First-principles data

HCOOH on Ru(0001) + 1.9 chd/nm² precoverage, 1.59 nm² cell, chd: 1,3-cyclohexadiene by rev-vdW-DF2 (remark: this method missed its lab check on clean surfaces; the clean surface's cell may differ in width) => ΔE<sub>ads</sub> relative to the clean surface (positive = weaker adsorption) 0.06 eV
SiH<sub>3</sub>SiH<sub>2</sub> adsorbate on Ni/Si-terminated NiSi(111) with a preadsorbed iPr-amd density of 1.3 nm⁻², 1.54 nm² cell, iPr-amd: N,N'-diisopropylacetamidinate by r2SCAN+rVV10//rev-vdW-DF2 (remark: the same calculation in rev-vdW-DF2 missed its lab check on clean surfaces; the clean surface's cell may differ in width) => ΔE<sub>ads</sub> relative to the clean surface (positive = weaker adsorption) -0.19 eV
H<sub>2</sub>O<sub>2</sub> on Rh(111) with 11.9 preadsorbed O atoms per nm², slab area 1.01 × 10⁻¹⁴ cm² per cell by RPBE//rev-vdW-DF2 (remark: the same calculation in rev-vdW-DF2 missed its lab check on clean surfaces; an adsorbed state may be short-lived) => ΔE<sub>ads</sub> relative to the clean surface (positive = weaker adsorption) 0.03 eV
adsorbed HI on Ir(111) (cyclopentadienyl precoverage 1.9 nm⁻²), slab area 1.61 × 10⁻¹⁴ cm² per cell by optB88-vdW//rev-vdW-DF2 (remark: the same calculation in rev-vdW-DF2 missed its lab check on clean surfaces; the layer rearranges into a lower form than its reference; an adsorbed state may be short-lived; the clean surface was searched harder than the layer; the clean surface's cell may differ in width; it binds differently on the clean surface) => ΔE<sub>ads</sub> relative to the clean surface (positive = weaker adsorption) 0.16 eV